First-principles data

Calculations on the reaction O-SiH3* + HCOOH → O-SiH2(O2CH)* + H2 (co-reactant's ligand exchange; following O-H* + SiH3(NiPr2) → O-SiH3* + HNiPr2; the grafted Si is bonded to one O of the surface) on α-cristobalite SiO$_{2}$(101) slab with 4.9 single Si–OH groups per square nanometer of surface (1.63 nm² cell) with r2SCAN+rVV10 yield a H–H separation in the transition state (bond formed in the reaction) of 1.03 Å, a saddle-point distance R(Si···O) of the bond formed in the reaction of 1.83 Å, a TS bond length of the scissile O-H bond of 1.18 Å, a TS bond length of the scissile Si-H bond of 1.65 Å and a lower bound on the magnitude of the unstable-mode frequency at the transition state of 725 cm⁻¹.
Calculations on the reaction NH3(g) + H* → NH2* + H2(g) (exchange with a surface group; the molecule's H atom bonds to the surface group's H atom, and the rest of the molecule stays on the surface) at a surface In atom on InN (11$\bar{2}$0) surface, otherwise clean (1.40 nm² cell) with r2SCAN+rVV10 (remark: the saddle covers only a later part of the step) yield a d(H–H) at the TS (bond formed) of 0.78 Å, a TS bond length of the N–H bond that is cleaved of 2.12 Å, a TS bond length of the In–H bond that is cleaved of 3.87 Å and a ν$_{i}$(TS), lower bound of 96 cm⁻¹.
With r2SCAN+rVV10, we obtain for the reaction H* + H* → H2(g) (recombinative desorption) at neighbouring atoms of two dimers in one row (Si-H and Si-H) on H-covered Si0.25Ge0.75(001)-2×1, strained to the lattice of Si (−3.0%) (2.36 nm² cell) (remark: one random arrangement of the alloy) a H–H separation in the transition state (bond formed in the reaction) of 0.78 Å, an interatomic Si-H distance at the TS for the shorter of two bonds that break of 2.40 Å and a transition-state Si-H bond length, longer of the two bonds broken of 2.41 Å.